Task: estimate the r2SCAN+D3(BJ) result for a two-dimensional (2D) nanosheet of Sn3S4Se2 (R3, rhombohedral) (3L).
Answer: me* 0.37 m_0